Calculated properties

| compound | symmetry | case | theory | result |
|---|---|---|---|---|
| Ga1 In1 O6 Y2 | P-6m2, no. 187 | - | GW (G₀W₀@PBE) | calculated electronic band gap 3.77 eV |
| wurtzite gallium antimonide | - | biaxial ε_∥ = +0.5%, (0001) plane | vdW-DF-C09 | ΔE vs. the undeformed cell 0.551 meV atom⁻¹; average in-plane stress (tensile positive) 0.583 GPa |
| Ba1 Ge3 O9 Sn1 | P-6c2, no. 188 | biaxial ε_∥ = +2.4%, (10-10) plane | rigid-ion Morse (force field) | ΔE vs. the undeformed cell 10.34 meV atom⁻¹; average in-plane stress (tensile positive) 4.238 GPa |
| Ag1 Au1 Cu1 Sn1 | F-43m, no. 216 | - | DFT (PBEsol) | average volume per atom 17.1 Å3/atom |